monoclinic lanthanum scandium telluride (LaSc₃Te₆) (space group P2₁/c) by r2SCAN+rVV10 => ΔH_f -1.5 eV atom⁻¹
orthorhombic scandium hafnium germanide (Sc₂Hf₃Ge₄) (space group Pnma) by r2SCAN+rVV10 => surface energy weighted by Wulff facet area fractions 1.77 J/m2, percentage of total facet area from the dominant form in the equilibrium morphology 23.4 %, Wulff shape flatness 1.05, elongation of the Wulff polyhedron 1.01, Wulff crystal sphericity 0.95, formation energy of a 5 nm nanoparticle -0.584 eV atom⁻¹